First-principles data

With rSCAN, we obtain for the (10-10) surface of K2ClBr (R-3m) (7.6 Å film) a VBM depth below vacuum of 5.3 eV. Calculations on Cr substituting for W in a sheet of WSSe (25% Cr) with HSEsol (remark: doubtful) yield a VBM depth below vacuum of 5.5 eV. Calculations on the (001) facet of PtBiTe (P2_13) (6.8-Å-thick slab) with PBE yield a VBM depth below vacuum of 4.5 eV. Calculations on a (010) surface slab of hafnium oxide (approximately 8 Å thick, with W on the outermost Hf sites) with PBE yield a VBM depth below vacuum of 5.5 eV. With PBEsol, we obtain for the (11-20) facet of ordered Ga0.5Al0.5N (P3m1) (6.3-Å-thick slab) a VBM depth below vacuum of 5.9 eV. With PBEsol, we obtain for the (110) facet of CuScSe2 (I-42d) (4.0-Å-thick slab) a VBM depth below vacuum of 5.5 eV. Calculations on the (110) surface of ScInN2 (P4/mmm) (6.8 Å film) with r2SCAN yield a VBM depth below vacuum of 3.8 eV. With MS2, we obtain for a 2D slab of ordered In0.5Ga0.5Se (R3m) (1L) (remark: doubtful) a VBM depth below vacuum of 6.3 eV. Calculations on the (100) facet of ordered InAs0.4Sb0.6 (I-4m2) (6.9-Å-thick slab) with PBE yield a VBM depth below vacuum of 4.6 eV. Calculations on a 2D slab of cadmium chloride (R-3m) (3 monolayers) with HSE06@PBE yield a VBM depth below vacuum of 8.9 eV. With PBEsol, we obtain for the (10-10) surface of Al2InGa3Sb6 (P31m) (13.1 Å film) a VBM depth below vacuum of 4.8 eV. Calculations on the (11-20) surface of AlBAs2 (R3m) (9.2 Å film) with PBE yield a VBM depth below vacuum of 4.9 eV. With HSE06@PBE, we obtain for the (010) facet of ordered ZnS0.5Se0.5 (Pmc2_1) (6.8-Å-thick slab) a VBM depth below vacuum of 6.4 eV. Calculations on a 2D slab of BiSb3Te6 (Cm) (1L) with PBE+D4 yield a VBM depth below vacuum of 4.9 eV. Calculations on the (11-20) facet of GaAl2PAs2 (P3m1) (4.0-Å-thick slab) with HSE06@PBE yield a VBM depth below vacuum of 6.0 eV. With LDA, we obtain for the (100) facet of HfWO4 (Pmn2_1) (6.1-Å-thick slab) a VBM depth below vacuum of 3.9 eV.